DFT results

According to r²SCAN+rVV10, Be₅Te₄S (space group C2, no. 5) has an energy of formation of -0.57 eV per atom.
At the r²SCAN level, YGdRb₂S₄ (space group R-3m, no. 166) shows an energy of formation of -2.14 eV per atom.